{"formula": "the reaction SiBr3I* → SiBr3* + I* on Si-terminated hexagonal MoSi2(10-11)", "xc": "rev-vdW-DF2", "remark": "this method missed its lab check; the surface itself rearranges", "activation energy (E_a) relative to the adsorbed reactant state [eV]": 0.21, "saddle-point energy with respect to the gaseous reactant [eV]": -0.40}
{"formula": "tetragonal Hf3Sb", "sg": "No. 82", "case": "cell and coordinates from the r²SCAN meta-GGA", "xc": "LAK + Boltzmann transport with a constant mean free path", "remark": "not checked against measurements", "orbital MR (B ⊥ I, Bλ = 100 T nm, three-axis average) [%]": 2.5, "orbital MR (B ⊥ I, Bλ = 1000 T nm, three-axis average) [%]": 64, "longitudinal orbital MR (three-axis average, field × mean free path = 100 T nm) [%]": 1.1, "longitudinal orbital MR (three-axis average, field × mean free path = 1000 T nm) [%]": 23}
{"formula": "amorphous oxide with a metal composition of In:Ga:Zn = 10:1:1", "case": "O atom (neighbours In at 2.04 Å (which has 5 O), In at 2.08 Å (5 O), In at 2.22 Å (5 O); 2.71 Å from the defect) at interstitial H (charge -1; as H on metal; nearest metals In at 1.8 Å, In at 1.8 Å, In at 3.2 Å, In at 3.3 Å and In at 3.5 Å)", "xc": "r²SCAN ΔSCF", "remark": "not checked against measurements; a learned potential made the glass; usually not the lowest form at this charge; includes a lasting rearrangement of the glass; without the cell's charged background, about 0.2 eV higher per unit of positive charge", "core-electron binding energy shift ΔCEBE of O 1s from the O mean in the defect-free film [eV]": -0.19}
{"formula": "cubic Ir", "sg": "No. 225", "case": "defect pair of titanium and off-center oxygen, each replacing one iridium atom,, 2.81 Å pair in a 108-site cell, parent sites 2.72 Å apart, 1 host atom common to both first shells, O–Ir coordination number 3", "xc": "PBEsol on rescaled r²SCAN geometries", "remark": "the same calculation in r2SCAN missed its lab check on indium's pairs in Cu and Ag; may include binding to the vacancy beside O; the interaction reaches far, so further shells and periodic images may matter", "binding energy (positive for attraction) [eV]": -0.052}
{"formula": "the gas-phase addition WOF4 + SiH4 → WH(SiH3O)F4", "xc": "r²SCAN-D4//ωB97X-D3(BJ)", "remark": "not checked against measurements", "H(TS) − H(separated reactants) at 298 K on the singlet (S = 0) surface [kJ mol⁻¹]": 97.3}
{"formula": "reaction RhCl(PF3)2* + Si* → Rh(PF3)2* + SiCl* on Si-terminated MnP-type RhSi(011) (axes b < a < c)", "xc": "rev-vdW-DF2", "remark": "this method puts whole depositions too far uphill", "energy of reaction with all species adsorbed separately [eV]": -0.24}
{"formula": "amorphous In-Ga-Zn oxide (In:Ga:Zn = 4:1:1)", "case": "O atom (bonded to 2 In and 1 Ga; to 3 In and 1 Ga without the defect; 3.48 Å from the defect) at an O vacancy (charge +2; the missing O was bonded to 2 In and 2 Zn; nearest metals In at 2.0 Å, Zn at 2.4 Å, In at 2.7 Å, Zn at 2.8 Å and In at 3.4 Å)", "xc": "r2SCAN meta-GGA", "remark": "not checked against measurements; a learned potential made the glass; includes a lasting rearrangement of the glass; without the cell's charged background, about 0.2 eV higher per unit of positive charge; with the core hole its sign may differ", "initial-state O 1s binding energy relative to the average for oxygen in the defect-free film [eV]": -0.43, "initial-state chemical shift of the O 1s XPS binding energy from the same atom's defect-free value [eV]": -0.76}
{"formula": "AlH(CH3)F* dissociation to AlH(CH3)* + F* on the RhAl(110) surface exposing both Al and Rh", "xc": "harmonic transition-state theory on r²SCAN+rVV10//rev-vdW-DF2", "remark": "the same calculation in rev-vdW-DF2 missed its lab check on barriers; a bond is so stretched that an adsorbate may be little more than its pieces; the saddle has no imaginary mode on a rigid slab", "lg(k_rev/s⁻¹) at 300 °C, site-normalised, unit coverages": 10.3}
{"formula": "CH3NH2 adsorbed on Mo(111)", "xc": "rev-vdW-DF2", "remark": "this method missed its lab check", "E_ads (negative if bound) [eV]": -1.26, "E_form (ref. CH4(g), NH3(g), H2(g)) [eV]": -0.22}
{"formula": "SiH2Cl(ads) → SiHCl(ads) + H(ads) on NiSi(010) (Ni/Si termination, b < a < c)", "xc": "optB88-vdW//rev-vdW-DF2", "remark": "the same calculation in rev-vdW-DF2 missed its lab check; the barrier may be too low, as DFT didn't follow the whole path", "activation energy (E_a) relative to the adsorbed reactant state [eV]": 0.29}
{"formula": "gas-phase dissociative electron attachment e⁻ + GeH2Ph → GeHPh⁻ + H", "xc": "r²SCAN-D4//ωB97X-D3(BJ)", "remark": "not checked against measurements", "reaction threshold energy from thermochemistry at 0 K [eV]": 1.11}
{"formula": "orthorhombic CoVB3", "sg": "No. 63", "case": "geometry optimized at the r²SCAN level, axis convention c < a < b", "xc": "LAK + Boltzmann transport with a constant mean free path", "remark": "not checked against measurements", "orbital MR (B ⊥ I, Bλ = 100 T nm, three-axis average) [%]": 0.98, "orbital MR (B ⊥ I, Bλ = 1000 T nm, three-axis average) [%]": 31, "longitudinal orbital MR (three-axis average, field × mean free path = 100 T nm) [%]": 0.42, "longitudinal orbital MR (three-axis average, field × mean free path = 1000 T nm) [%]": 11}